Calculated properties

surface reaction CH₂C(C)CHC_ads → CH₂CCHC_ads + C_ads over Ru(0001) / rev-vdW-DF2 / TS bond distance of the cleaving C–C bond: 1.92 Å / imaginary frequency of the transition state (magnitude, rigid slab): 449 cm^-1 / q_Bader(ads) at the TS: -1.23 e / ZPE correction to the forward barrier: -0.10 eV